Calculated properties

| compound | space group | system | method | remark | substitution energy [eV] |
|---|---|---|---|---|---|
| rhombohedral GaAlAsSb | #160 | Se substituting for As (Se$_\text{As}$), biaxially strained by +2% in the ordered crystal's own (0001) plane, 1 out of 7 | GGA-PBEsol | doubtful: it includes the strain energy of another functional's geometry | 0.20 |
| monoclinic zirconium dioxide | #14 | Y substituting for Zr (Y$_\text{Zr}$), sublattice concentration 1/8 | rVV10 | doubtful: it includes the strain energy of another functional's geometry | 2.18 |
| γ-HMnO2 | P21/c | F substituting for O (3-fold site), 1 in 16 | r2SCAN+rVV10 | doubtful: it includes the strain energy of another functional's geometry | -0.26 |
| orthorhombic Hf$_{3}$Ti$_{3}$N$_{4}$O$_{6}$ | #38 | F substituting for O (F$_\text{O}$) (next to 1 Hf and 2 Ti), sublattice concentration 1/18 | r²SCAN | - | 0.06 |